r²SCAN predicts that tetragonal AlSF (space group I$\bar{4}$m2, no. 119) has a density of 2.65 g/cc, a decomposition energy (negative if stable) of 56 meV atom⁻¹ and an E$_{coh}$ per atom of 4.83 eV atom⁻¹.

r²SCAN gives Ra2HgSn (space group Fm-3m) a bulk elastic modulus of 25 GPa.

r2SCAN+rVV10 gives CsGa3Se5 (space group P21/c) a G of 13 GPa and a Young's modulus of 32 GPa.

r²SCAN gives the (100) surface of Ti3NbC4 (space group I4/mmm) a surface energy per unit area of 1.64 J/m2.

r²SCAN gives monoclinic lithium lutetium fluoride (space group P2$_1$/c, no. 14) an electronic part of the relative permittivity (ε$_{el}$) of 2.32, a minimum optical phonon frequency at q = 0 of 1 cm^-1 and a frequency of the highest optical mode at the Γ point (LO–TO splitting included) of 591 cm^-1.

r2SCAN+rVV10 predicts that monoclinic CsNa$_3$Ga$_4$Sb$_{16}$ (space group P2$_1$/m, no. 11) has a density of 5.33 g/cc, a decomposition energy (negative if stable) of 7 meV atom⁻¹ and an E$_{coh}$ per atom of 2.78 eV atom⁻¹.

PBEsol predicts that the (001) surface of V3SiB4 (space group Pmmm) has a surface energy per unit area of 1.81 J/m2.

r2SCAN+rVV10 predicts that monoclinic Ta(AsO$_3$)(TeO$_3$) (space group P2$_1$, no. 4) has a net magnetization of 0.00 μ_B/atom.

r2SCAN+rVV10 predicts that the hexagonal PaOs$_3$B(10$\bar{1}$0) surface (space group P6$_3$/mmc, no. 194) has a WF of 4.47 eV.

a learned potential, harmonic, on a structure that the potential relaxed and DFT didn't predicts that Sc2TiRe2GeB2 (space group I4cm) (element: Ge) has a frequency of the softest zone-centre optic mode with a machine-learning interatomic potential (negative when imaginary) of 102 cm^-1, a highest zone-centre mode wavenumber from an ML force field neglecting LO/TO splitting of 566 cm^-1, a lowest cell-doubling zone-boundary phonon frequency (MLIP, imaginary modes shown as negative) of 73 cm^-1, an imaginary soft-mode frequency from an ML potential (most negative value, 0 if none) of 0 cm^-1, an upper limit of the phonon spectrum predicted by an ML potential of 567 cm^-1 and an average vibrational frequency calculated with a machine-learned force field of 284 cm^-1.

r2SCAN+rVV10 predicts that Li2Pb2Te3 (space group R-3m) has a density of 6.52 g/cc and an E$_{coh}$ per atom of 3.19 eV atom⁻¹.

r²SCAN gives chalcopyrite BeSnAs$_2$ (space group I$\bar{4}$2d, no. 122) a density of 5.18 g/cc, a decomposition energy (negative if stable) of -73 meV atom⁻¹ and an E$_{coh}$ per atom of 3.45 eV atom⁻¹.